Calculated properties

We ran PBEsol on the neutral point defect F<sub>i</sub> in LiSrCrF<sub>6</sub> (P312) (calculated in a cell of 27 atoms) (remark: doubtful) and found that its calculated widest gap in the density of states around E<sub>F</sub> is 1.218 eV. We ran PBEsol on Mn3Ni (P63/mmc) and found that its atomic volume is 10.3 Å^3/atom. We ran PBEsol on a neutral In vacancy (site 1 of 2) in Ti12AgIn3 (P4/mmm) (32-atom cell, from the pure elements) and found that its E<sub>form</sub> is 3.56 eV. We ran r2SCAN on the neutral point defect Vac<sub>W</sub> (site 2 of 4) in VW<sub>7</sub> (P4/mmm) (calculated in a cell of 32 atoms) and found that its mean outward NN displacement Δr around the defect is -0.041 Å and its max. displacement of host atoms is 0.041 Å. When MgRh2PtB (P4/mmm) is calculated with HSE06, the average DOS within approximately ±0.4 eV of the Fermi level is 0.465 states/eV per atom. We ran HISS on the (110) surface of LaZnSi (I41md) (4.5 Å film) and found that its calculated VBM–CBM gap is 0.00 eV. When the point defect Pt<sub>Au</sub> (site 1 of 3) in La<sub>2</sub>Au<sub>4</sub>Al<sub>3</sub>Si (P-4m2) (1/16 substitution) is calculated with r2SCAN, the a-axis length is 4.430 Å, the lattice constant c is 10.39 Å, the avg. dopant–NN distance (4 neighbors) is 2.533 Å and the per-atom volume change ΔV/V<sub>0</sub> is -0.390 %. We ran HSE12 on the (11-20) surface plane of BaPtTe (P6<sub>3</sub>/mmc) (9.2 Å thick layer) and found that its calculated VBM–CBM gap is 0.49 eV. When the (101) surface of Ru2Al3 (I4/mmm) (12.0 Å film) is calculated with BLYP, the average DOS within approximately ±0.2 eV of the Fermi level is 0.408 states/eV per atom. We ran r²SCAN+rVV10 on the neutral point defect Co<sub>Au</sub> (next to 7 Al) in CoAu<sub>3</sub>Al<sub>6</sub> (P3m1) (40 atoms per supercell, pure elements as reference) (remark: doubtful) and found that its E<sub>form</sub> is -0.64 eV. When the (010) surface plane of TbSeO<sub>3</sub>Cl (Pnma) (3.5 Å thick layer) is calculated with r2SCAN, the magnetic moment is 1.00 μB per atom. We ran PBEsol on the (10-11) surface of FeCo2Ni2 (R-3m) (6.4 Å film) and found that its magnetic moment is 1.52 μB per atom. When C substituting for B (10-fold site) in Mo5B3 (Fmmm) (1 in 12) is calculated with r²SCAN+SOC, the substitution energy E<sub>sub</sub> is 2.04 eV. When the point defect P<sub>Te</sub> in WMo<sub>3</sub>Se<sub>6</sub>Te<sub>2</sub> (P-6m2) (1/6 substitution) is calculated with DD-RSH-CAM, the calculated E<sub>LUMO</sub> − E<sub>HOMO</sub> is 0.000 eV. We ran r2SCAN on the neutral point defect V<sub>Zn</sub> (site 4 of 4) in Zn<sub>4</sub>S<sub>3</sub>Te (R3m) (calculated in a cell of 32 atoms) (remark: doubtful) and found that its calculated widest gap in the density of states around E<sub>F</sub> is 1.544 eV. When the point defect Pb<sub>In</sub> in Ni<sub>3</sub>In (P6<sub>3</sub>/mmc) (1/6 substitution) is calculated with r²SCAN+rVV10, the substitution energy E<sub>sub</sub> is 0.87 eV. When the point defect Co<sub>Au</sub> in AuTlS<sub>2</sub> (P4/mbm) (1/8 substitution) is calculated with HSE06 (remark: doubtful: it includes the strain energy of another functional's geometry), the substitution energy E<sub>sub</sub> is -0.98 eV. We ran HSE12 on the (11-20) surface plane of Al<sub>2</sub>AsSb (P3m1) (4.2 Å thick layer) and found that its calculated minimum direct energy gap is 2.704 eV. When the (100) surface plane of Nb<sub>6</sub>VPd (I4/mmm) (9.1 Å thick layer) is calculated with r2SCAN, the surface energy is 2.23 J/m2. We ran HSE06 on the (100) surface plane of Fe<sub>5</sub>Ga (Cmmm) (3.9 Å thick layer) and found that its average DOS within approximately ±0.2 eV of the Fermi level is 0.292 states/eV per atom, its near-E<sub>F</sub> spin polarization is -14.66 % and its largest on-site spin moment is 3.264 μB. We ran HISS on the (100) surface plane of Mo<sub>5</sub>Ag (P2/m) (10.7 Å thick layer) and found that its work function Φ is 3.81 eV. When the point defect Rh<sub>Au</sub> in α-TiAu (1/16 substitution) is calculated with LDA, the average DOS within approximately ±0.4 eV of the Fermi level is 0.683 states/eV per atom. When As substituting for Si (site 4 of 4) in Co5Ni3Si4 (Pm) (1 in 8) is calculated with HSEsol+SOC, the average DOS within approximately ±0.4 eV of the Fermi level is 0.377 states/eV per atom. When the point defect Pb<sub>Sn</sub> in Mg<sub>2</sub>SnGeN<sub>4</sub> (Pmn2<sub>1</sub>) (1/4 substitution) is calculated with r²SCANh, the calculated widest gap in the density of states around E<sub>F</sub> is 2.368 eV and the calculated E<sub>LUMO</sub> − E<sub>HOMO</sub> is 2.368 eV. We ran PBEsol on the (100) surface plane of TaW<sub>6</sub> (I4/mmm) (6.3 Å thick layer) and found that its work function Φ is 4.25 eV. When ZnIn<sub>5</sub>Ga<sub>4</sub> (C2/m) is calculated with r²SCAN+D3(BJ)-ATM, the atomic volume is 21.8 Å^3/atom. When Mo substituting for V in V4Co5Sb5 (I-4) (1 in 8) is calculated with PET-OMat-S (machine-learned potential), the substitution energy E<sub>sub</sub> is 0.69 eV. We ran r2SCAN on the (101) surface of rutile SnO2 (P42/mnm) (10.7 Å film) and found that its surface energy is 1.75 J/m2. When the neutral point defect O<sub>i</sub> in Ga<sub>4</sub>Al<sub>4</sub>NP<sub>7</sub> (Cm) (calculated in a cell of 32 atoms) is calculated with TPSS (remark: doubtful: the cells may differ in a second way, such as a distortion that only some of them made, so their differences needn't come from the stated change), the calculated widest gap in the density of states around E<sub>F</sub> is 1.054 eV and the calculated E<sub>LUMO</sub> − E<sub>HOMO</sub> is 1.054 eV. When CoAgCu<sub>2</sub> (R3m) is calculated with EAM (force field), the lowest optical phonon frequency at Γ (imaginary shown as negative) is 59.80 cm^-1. When the (110) surface plane of Ir<sub>3</sub>PtAl<sub>4</sub> (P4/mmm) (10.3 Å thick layer) is calculated with r2SCAN, the work function Φ is 5.09 eV. When Zn substituting for Ge (4-fold site) in YPt2Ge2 (Cmme) (1 in 12) is calculated with PBEsol, the a-axis length is 5.899 Å, the lattice parameter b is 5.987 Å, the lattice constant c is 10.23 Å, the avg. dopant–NN distance (4 neighbors) is 2.535 Å and the per-atom volume change ΔV/V<sub>0</sub> is -0.203 %.